Calculations on tetragonal Rb2MgH4 (I4/mmm) (wavelength: 248, thickness: 2000, diameter: 50, bias: 3, gap: HSE06, bands: semilocal, shift: 0.27) with a photodiode's simulation (drift-diffusion from r2SCAN and HSE06, with an input set by hand) (remark: with an input set by hand) yield a PD bandwidth of 13.01 GHz, a quantum efficiency under 248 nm illumination of 100 %, a bandwidth-efficiency product of 13.01 GHz and a photocurrent density at saturation of 836.9 A/cm². Calculations on Cs3RbPb2Ge2 (I-42d) with r2SCAN+rVV10 yield a formation energy per atom of -0.34 eV/atom. With a fit to the RPA's screening (on r2SCAN's bands), we obtain for cubic Bi2O3 (Fd-3m) an inverse screening length of 1.27 Å⁻¹. With HSE06, we obtain for orthorhombic Be2Si5N8 (Pmn21) a calculated direct band gap of 6.10 eV. Calculations on tetragonal Mg4CuAg3Sb4 (I-4c2) with HSE06 yield a calculated band-gap energy of 0.24 eV. Calculations on orthorhombic Ag2Au (Immm) with r²SCAN yield a cell volume per atom of 17.4 Å³/atom. With r2SCAN+rVV10, harmonic, we obtain for trigonal Ta4MoSe10 (P-3m1) a lowest Γ-point optical phonon frequency (r2SCAN, negative if imaginary) of 13 cm⁻¹, a highest Γ-point phonon frequency without LO-TO splitting (r2SCAN) of 300 cm⁻¹, a minimum r2SCAN phonon frequency at cell-doubling zone-boundary points (negative if imaginary) of -186 cm⁻¹, a wavenumber of the largest-magnitude imaginary phonon at the r2SCAN level including dispersion interactions (negative by convention, 0 if none) of -186 cm⁻¹ and a r²SCAN maximum phonon frequency ω_max of 300 cm⁻¹. Calculations on Ca4HoAl15 (R-3m) (wavelength: 532, thickness: 10) with PBEsol yield a minimum principal-axis plasma energy ħω_p,min of 4.94 eV, a ratio of the second-largest to the largest principal plasma energy of 0.96, a power reflection coefficient at 532 nm of 77 %, a LSPR quality factor −ε′/ε″ (λ = 532 nm) of 1.04, a CIE L* of 90 and a CIE a* of -3. With r²SCAN, we obtain for the (0 0 1) face of orthorhombic LuAu2ScSe2S2 (Pmc21) an E_surf of 0.38 J m-2. With PBEsol, we obtain for hexagonal LiPd2Ag2 (P63/mmc) a cell volume per atom of 15.0 Å³/atom. With r2SCAN+U, we obtain for La7Mo7O30 (R-3) a calculated density of 6.09 g/cm³ and an E_compound − E_competing phases of 1 meV/atom. Calculations on monoclinic Mg7BeSi16O40 (P2) with DD-r2SCANH yield a calculated band-gap energy of 9.71 eV. Calculations on monoclinic Cu2HfSe3 (C2/m) (temperature: 300) with r²SCAN yield a r2SCAN BTE lattice thermal conductivity along c at 300 K of 0.89 W/(m K). Calculations on tetragonal Ba2CaBi2 (I-42d) with r2SCAN+rVV10 yield a bulk modulus of 26 GPa. Calculations on rhombohedral GeAs4 (R-3m) with r2SCAN+rVV10 yield a formation energy per atom of 0.14 eV/atom. With r²SCAN, we obtain for cubic VCr2Ge (Fm-3m) a net spin moment of 0.75 Bohr magnetons per atom.